DFT results

(101)-oriented alpha-cristobalite SiO2 with a silanol number of 4.9 OH/nm2 (all single silanols), reaction O-La(iPrCp)2* + H2O + H2O → O-La(iPrCp)(OH)* + iPrCpH + H2O (co-reactant's ligand exchange; following O-H* + La(iPrCp)3 → O-La(iPrCp)2* + iPrCpH; the grafted La is bonded to two O and two OH of the surface), computational cell spanning 1.63 nm^2
functional: r2SCAN+rVV10
calculated gap of the thin slab with its surface states (before the step): 3.87 eV
calculated gap of the thin slab with its surface states (at the transition state): 3.70 eV
calculated gap of the thin slab with its surface states (after the step, with any gaseous product gone): 3.99 eV